First-principles data

lanthanum arsenate in #88 (evaluated at temperature T = 600 K) was studied in DFT (r2SCAN), where its heat-carrier mean free path (median) equals 14 nm, its median group velocity v_g of the heat carriers equals 2.8 km/s and its median lifetime of heat-carrying phonons equals 3.8 ps.